DFT results

formula & symmetry & system & theory & remark & result \\
\hline
monoclinic ordered Hf$_{0.5}$Zr$_{0.5}$O$_2$ & Pc, monoclinic & iron replacing hafnium, alloy with ordered site occupancies, energetically preferred defect structure taken separately for each charge & DD-r2SCAN & the supercell may bias an open shell's anisotropy; not checked against measurements & change in formation energy per unit tensile biaxial strain in the (001) plane for charge state -1 with the Fermi level at the valence band maximum 28 meV/%; ∂E$_{form}$/∂ε for [100] uniaxial loading with free lateral relaxation, tensile strain positive, charge -1, Fermi energy at the VBM 18 meV/% \\
α-aluminum oxide & - & cadmium replacing aluminum, lowest-energy configuration for each charge state & HSE06 hybrid DFT & the supercell may bias an open shell's anisotropy; not checked against measurements & change in formation energy per unit tensile biaxial strain in the (001) plane for charge state +1 with the Fermi level at the valence band maximum -199 meV/%; ∂E$_{form}$/∂ε for [100] uniaxial loading with free lateral relaxation, tensile strain positive, charge +1, Fermi energy at the VBM -70 meV/% \\